Formula  Symmetry  Case  experiment  Theory  Remark  Enthalpy of formation [eV/atom]
orthorhombic CdHg<sub>2</sub>S<sub>3</sub>  Imm2  -  -  MACE-MPA-0 (machine-learned potential)  -  -0.3
CsCu2Br3  Cmcm  -  -  PBEsol  -  -0.9
tetragonal BiVSi<sub>2</sub>S<sub>2</sub>  P4mm  -  -  SevenNet-l3i5 (machine-learned potential)  -  -0.1
orthorhombic PbSnSSe  Pmm2  -  -  SevenNet-l3i5 (machine-learned potential)  -  -0.5
rhombohedral ZrNbC<sub>2</sub>  R-3m  -  -  LDA  -  -0.9
rhombohedral Ir<sub>3</sub>VO<sub>6</sub>  R3  -  -  r2SCAN  doubtful: it includes the strain energy of another functional's geometry  -1.0
cubic ordered Ta<sub>3</sub>Ge<sub>0.5</sub>Si<sub>0.5</sub>  Pm-3  -  -  LDA  doubtful: it includes the strain energy of another functional's geometry  -0.2
trigonal Ga<sub>2</sub>AlSbN<sub>2</sub>As<sub>2</sub>  P3m1  -  -  r²SCAN+rVV10  doubtful: it includes the strain energy of another functional's geometry  -0.2
trigonal Cd<sub>3</sub>S<sub>2</sub>Te  P3m1  -  -  LDA  -  -0.5
orthorhombic RuCo<sub>2</sub>Ni<sub>3</sub>Si<sub>3</sub>  Amm2  -  -  PBEsol  -  -0.5
orthorhombic Hf<sub>2</sub>TaNbC<sub>4</sub>  Imma  46% unlike-species pairs, Imma ordering  -  PBEsol  -  -0.9
CdGeNSb  P3m1  -  -  LDA  doubtful: it includes the strain energy of another functional's geometry  0.2
α-cristobalite SiO2  P41212  -  formation enthalpy = -909 kJ/mol (α-cristobalite, 298 K)  r²SCAN+D3(BJ)  doubtful: it includes the strain energy of another functional's geometry  -3.1
orthorhombic SrGdAgGe<sub>3</sub>  Fddd  -  -  PBE+U  -  -0.5
tetragonal B<sub>2</sub>PN  P-4m2  -  -  r2SCAN  -  -0.3
α-ZrSi  Pnma  -  formation enthalpy = -35.3 kcal/mol (B27, 298 K)  PBE+D2  -  -1.0
Ga2TeSe  Cm  -  -  optB88-vdW  -  -0.5
Ca2SnPI3  P4/mmm  -  -  MS2  -  -1.1
tetragonal lanthanum tantalate  P-4m2  -  -  PBE  doubtful: it includes the strain energy of another functional's geometry  -2.9
Mn2FePtNi4  Pmm2  -  -  PET-OMat-S (machine-learned potential)  -  -0.1
Co3GeSnS2  R-3m  -  -  PBEsol  -  -0.4
cubic Ba<sub>2</sub>GaTaO<sub>6</sub>  Fm-3m  -  -  LDA  -  -3.1
hexagonal ordered Mo<sub>0.75</sub>W<sub>0.25</sub>S<sub>2</sub>  P-6m2  -  -  r²SCAN+rVV10  doubtful: it includes the strain energy of another functional's geometry  -1.0
monoclinic AuAl<sub>2</sub>Bi<sub>2</sub>  C2/c  -  -  PBE  doubtful: it includes the strain energy of another functional's geometry  0.0
triclinic CuSc<sub>2</sub>Al<sub>3</sub>O<sub>8</sub>  P1  -  -  r2SCAN  doubtful: it includes the strain energy of another functional's geometry  -3.1
PbSiSe<sub>2</sub>Te  -  isolated sheet  -  MACE-MPA-0 (machine-learned potential)  doubtful: it includes the strain energy of another functional's geometry  -0.2
orthorhombic Hf<sub>2</sub>ZrTiO<sub>8</sub>  Pmm2  -  -  PBE  -  -3.3
InGaN2  Pna21  -  -  MACE-MPA-0 (machine-learned potential)  -  -0.2
orthorhombic Ag<sub>2</sub>HOI  Pnma  -  -  r2SCAN  -  -0.5
rhombohedral YV<sub>2</sub>SbO<sub>6</sub>  R3  -  -  PBE+U  -  -2.6
hexagonal Ag<sub>4</sub>CuAl<sub>5</sub>  P-6m2  -  -  LDA  -  -0.1
SnSi5C3Ge3  P3m1  -  -  r2SCAN  doubtful: it includes the strain energy of another functional's geometry  0.3